AgInSn (C2/m) (+2% uniaxial strain along [001], other dimensions held) was studied in HSE06 (remark: doubtful: it relaxed to a cell whose proportions differ from the given one's by over 8%), where its calculated electronic band gap equals 0.0 eV.
C4H12Cl2CoN20 (P4nc) was studied in r2SCAN, where its magnetic moment equals 0.0 Bohr magnetons per atom.